crystal & system & theory & remark & ⁶⁷Zn quadrupolar coupling constant C_Q [MHz] & asymmetry parameter of the nuclear quadrupole interaction \\
\hline
underdense amorphous InGaZnO4 of density 5.24 g/cm³ & Zn atom (bonded to 4 O; to 5 O without the defect; 3.90 Å from the defect) at an O vacancy holding two H (charge +2; as one H on metal and a hydroxyl; the missing O was bonded to 2 Ga and 1 Zn; nearest metals Ga at 1.9 Å, Ga at 1.9 Å, Zn at 2.6 Å, In at 3.6 Å and Ga at 3.8 Å) & r2SCAN & such values missed their lab check; a learned potential made the glass & 23.5 & 0.78 \\